a short-circuited Au(001)/PbTiO<sub>3</sub>(001)/Au(001) capacitor with a tetragonal P4mm film (17 cation planes, TiO<sub>2</sub>-terminated, fcc Au strained to the film, abrupt single-domain model, planes counted from the interface the polarization points away from) was studied in r2SCAN+rVV10 (remark: not checked against measurements; the electrode is strained by up to 5.7%), where its density of states at the Fermi level in cation plane 13 equals 0.00078 per eV per cation, its density of states at the Fermi level in cation plane 14 equals 0.00035 per eV per cation, its density of states at the Fermi level in cation plane 15 equals 0.014 per eV per cation, its density of states at the Fermi level in cation plane 16 equals 0.011 per eV per cation and its density of states at the Fermi level in cation plane 17 equals 0.36 per eV per cation.
a shorted capacitor of tetragonal (P4mm) BaTiO3 (001) on SrO-ended SrRuO3(001) and under Pt(001) (17 cation planes thick, ending in TiO2, cubic perovskite SrRuO3 and fcc Pt strained to fit the film, abrupt single-domain model, polarized away from the top interface, planes counted from the interface that the polarization points away from) was studied in r2SCAN+rVV10 (remark: not checked against measurements), where its density of states at the Fermi level in cation plane 13 equals 0.00040 per eV per cation, its density of states at the Fermi level in cation plane 14 equals 3e-05 per eV per cation, its density of states at the Fermi level in cation plane 15 equals 0.0049 per eV per cation, its density of states at the Fermi level in cation plane 16 equals 0.0011 per eV per cation and its density of states at the Fermi level in cation plane 17 equals 0.067 per eV per cation.